We ran DFT (PBEsol) on Ge2N2O [#36] (-3.6% (100) biaxial strain) and found that its hole effective mass (harmonic mean over directions) is 2.053 m_e, its elastic strain energy is 20.33 meV per atom and its mean biaxial stress (tension positive) is -6.037 GPa.
We ran DFT (PBE) on Sc2GaAlO6 [P-6m2] (-0.8% uniaxial strain along [0001]) and found that its hole effective mass (harmonic mean over directions) is 1.122 m_e.
We ran PBE+D3 on PbHg4S5 [#44] (+2% (100) biaxial strain) and found that its hole effective mass (harmonic mean over directions) is 1.612 m_e.
When WMo3Te8 [Pmm2] is calculated with optB88-vdW, the hole effective mass (harmonic mean over directions) is 1.377 m_e.
When LaNbO4 (lanthanum niobate) [#115] is calculated with DFT (PBE), the hole effective mass (harmonic mean over directions) is 4.740 m_e.
We ran GLLB-SC on an isolated sheet of ordered GeSe0.5Te0.5 (uniaxially strained in-plane by +2%, normal to a shortest lattice vector) and found that its hole effective mass (harmonic mean over directions) is 0.198 m_e.
When Ta3VO10 [#6] is calculated with DFT (PBE), the hole effective mass (harmonic mean over directions) is 3.182 m_e.
When SiGe [P3m1] (+2% biaxial strain in the (10-10) plane) is calculated with DFT (r2SCAN), the hole effective mass (harmonic mean over directions) is 0.126 m_e, the elastic strain energy is 9.986 meV per atom and the mean biaxial stress (tension positive) is 3.627 GPa.
When TeBr2 (tellurium dibromide) [#136] is calculated with r2SCAN+D3(BJ), the hole effective mass (harmonic mean over directions) is 1.063 m_e.
We ran DFT (LDA) on Ga4Al3As7 [#160] and found that its hole effective mass (harmonic mean over directions) is 0.140 m_e.
We ran DFT (PBE) on SrAl2ZrO6 [#123] (external pressure of 4 GPa) and found that its hole effective mass (harmonic mean over directions) is 0.761 m_e.
When Tl2Se (thallium(I) selenide) [#194] (external pressure of 0.5 GPa) is calculated with GLLB-SC (remark: doubtful), the hole effective mass (harmonic mean over directions) is 0.647 m_e.
We ran GLLB-SC on an isolated sheet of CaH4ZnO4 (biaxially strained in plane by +0.5%) (remark: doubtful) and found that its hole effective mass (harmonic mean over directions) is 1.672 m_e.
We ran rVV10 on CdSnO2 [#129] (external pressure of 2 GPa) and found that its hole effective mass (harmonic mean over directions) is 0.840 m_e.
When ordered WS0.25Se1.5Te0.25 [#8] (-1.5% (100) biaxial strain) is calculated with optB88-vdW, the hole effective mass (harmonic mean over directions) is 1.021 m_e.
When ordered NaAl0.5In0.5Si2O6 [#5] is calculated with mBJ, the hole effective mass (harmonic mean over directions) is 3.362 m_e.
When ScCu2InO4 [#10] ((001) in-plane biaxial strain of +1%, no out-of-plane cell relaxation) is calculated with DFT (PBE) (remark: doubtful), the hole effective mass (harmonic mean over directions) is 4.077 m_e.
When Mg2ZnO3 [#139] (-0.8% (001) biaxial strain) is calculated with optB88-vdW, the hole effective mass (harmonic mean over directions) is 0.879 m_e, the elastic strain energy is 1.381 meV per atom and the mean biaxial stress (tension positive) is -2.489 GPa.
When Rb3Cl2Br [#187] is calculated with PBE+D3(BJ) (remark: doubtful), the hole effective mass (harmonic mean over directions) is 2.518 m_e.
When MgZn2Se3 [Imm2] is calculated with DFT (LDA), the hole effective mass (harmonic mean over directions) is 0.294 m_e, the Hill-averaged shear modulus GH is 23.55 GPa, the E_Hill is 62.89 GPa, the VRH Poisson's ratio is 0.335 and the polycrystalline longitudinal sound velocity is 4.480 km s⁻¹.
When Gd2O2Se [P-3m1] (-3.6% uniaxial strain along [0001]) is calculated with DFT (PBE), the hole effective mass (harmonic mean over directions) is 0.721 m_e, the maximum spin magnetic moment on a single atom is 6.770 Bohr magnetons, the elastic strain energy is 10.84 meV per atom and the uniaxial stress (tension positive) is -5.086 GPa.
We ran DFT (LDA) on LiLaSb2O7 [#119] (remark: doubtful: the gap is so narrow that the bands may be inverted) and found that its hole effective mass (harmonic mean over directions) is 4.671 m_e.
When ordered InP0.75As0.25 [#156] is calculated with PBE+D3, the hole effective mass (harmonic mean over directions) is 0.103 m_e.
We ran DFT (PBEsol) on Cs2InBiF6 [#225] and found that its hole effective mass (harmonic mean over directions) is 0.297 m_e.